Computed values

Crystal  Symmetry  Method  Remark  Formation energy [eV/atom]  observed
tetragonal TaNbTe8  P422, #89  PET-OMat-S (machine-learned potential)  -  -0.30  -
trigonal SnGe3  P-3m1, #164  r²SCAN  -  0.06  -
monoclinic PdNiGeSi  P21/m, #11  PET-OMat-S (machine-learned potential)  -  -0.42  -
beta-germanium(IV) nitride  -  GGA-PBE  doubtful: it includes the strain energy of another functional's geometry  0.02  Ge3N4 (phase not stated): formation enthalpy -68.2 kJ/mol (298 K)
SnGeS2Se2  P21/m  SevenNet-l3i5 (machine-learned potential)  doubtful: it includes the strain energy of another functional's geometry  -0.22  -
orthorhombic TaW2  Fmmm, #69  WC  doubtful: it includes the strain energy of another functional's geometry  -0.07  -
trigonal MnCoSeTe  P3m1, #156  GGA-PBE  -  -0.12  -
trigonal In2Ga2S2TeSe  P31m, #157  DFT-LDA  doubtful: it includes the strain energy of another functional's geometry  -0.46  -
trigonal HfTiN2  P-3m1, #164  GGA-PBE  -  -1.43  -
triclinic AlGa5As4Sb2  P1, #1  r²SCAN  -  -0.38  -
monoclinic FeTaSe4  Cm, #8  r²SCAN+rVV10  -  -0.54  -
orthorhombic TiGe3O8  Imm2, #44  r²SCAN+rVV10  doubtful: it includes the strain energy of another functional's geometry  -2.05  -
monoclinic hafnium dioxide  P21/c, #14  GGA-PBEsol  doubtful: it includes the strain energy of another functional's geometry  -3.56  formation enthalpy -1144.7 kJ/mol (monoclinic, 298 K)
monoclinic Bi3SbS6  Cm, #8  rev-vdW-DF2  -  -0.39  -
monoclinic hafnium zirconate (HfZrO4)  C2/m, #12  GGA-PBE  -  -3.44  -
tetragonal V2FeCoPd6Ni6  I-42m, #121  GGA-PBEsol  -  -0.08  -
monoclinic Ba2LaTaO6  C2/m, #12  r²SCAN  doubtful: it includes the strain energy of another functional's geometry  -3.37  -
rhombohedral Pb5S3Te2  R-3m, #166  DFT-LDA  doubtful: it includes the strain energy of another functional's geometry  -0.49  -
Li2PtGa  F-43m  PET-MAD-S 1.6 (machine-learned potential)  -  -0.70  -
orthorhombic In2Sc2Se3Te3  Imm2, #44  GGA-PBE  doubtful: it includes the strain energy of another functional's geometry  -0.76  -
cubic FeIn2O4  Fd-3m, #227  GGA-PBE  doubtful: it includes the strain energy of another functional's geometry  -1.40  -
nitratine (NaNO3)  R-3c  rSCAN  doubtful: it includes the strain energy of another functional's geometry  -1.00  formation enthalpy -111.72 kcal/mol (291 K)
orthorhombic FeNiB2  Amm2, #38  PET-OMat-S (machine-learned potential)  -  -0.30  -
monoclinic Li2CuTeS3I  Cm, #8  GGA-PBE  -  -0.58  -